First-principles data

compound	space group	system	lab value	theory	net spin moment [μB per atom]
HfVSeTe₃	Pm	-	-	r2SCAN+SOC	0.25
Sc4CoAg3	P4/mmm	+2.4% uniaxial strain along [001]	-	AM05	0.00
Heusler Co₂MnGa	-	-	saturation moment per atom = 1.01 μB (cubic Heusler)	r2SCAN	1.11
Fe₂Co₂Cu₅Au₃	Cm	constrained to the Fe₂Co₂Ni₅Au₃ lattice	-	HSE06	0.86
Pb₂CrWO₆	Fm3̄m	-	-	r2SCAN	0.20
KYNiCl₆	P312	-	-	PBEsol	0.22
RhNi₇	Fm3̄m	-	-	PBEsol	0.66
Ce₄Pt₃Au	Pmm2	constrained to the La₄Pt₃Au lattice	-	LDA+SOC	0.27
PbFeC₂O₆	R3̄m	-	-	LDA+U	0.40
UFeSe₃	Cmcm	-	-	HSE06	0.80
CoAu₃In₃Sn	Pmm2	AFM stacking of FM (010) layers	-	r2SCAN	0.00
UPdAs₂	P4/nmm	-	-	r2SCAN	0.44
CeBiTe	P4/nmm	(100) biaxial strain, ε = -1.5%	-	PBEsol	0.24
manganese aluminum	P4/mmm	ferromagnetic alignment	-	MS-B86bl	1.26
Fe₅Al₃	Cmmm	+1.5% strain along the [001] axis, no transverse cell relaxation	-	PBEsol	0.43
Fe₅Pt₄	I4/mmm	ferromagnetically ordered	-	TM	1.74